Computed values

| compound | functional | remark | n-type Schottky barrier height [eV] | p-type Schottky barrier height [eV] |
|---|---|---|---|---|
| I41/amd Sn(110) on P212121 As2O5(101) | r2SCAN+rVV10 with HSE06 band edges | this method failed a lab check: a barrier's change between two metals on one substrate | 0.364 | 3.42 |